Computed values

KPb2Cl5 (space group P2_1/c) | PBE0 (remark: it relaxed far from the starting structure) | isotropic modulus of rigidity: 10.4 GPa | E_iso: 26.1 GPa | isotropic Poisson's ratio: 0.260 | elastic stiffness c11: 37.1 GPa | elastic stiffness c12: 11.3 GPa | elastic stiffness c13: 15.9 GPa; vs experimental value: shear modulus = 11 GPa (monoclinic, G44 component), Young's modulus = 29.9 GPa (single crystal, E1, along axis 1, approximate)
MoF5 (space group C2/m) | r2SCAN+D4 | magnetization M: 0.00 Bohr magnetons per atom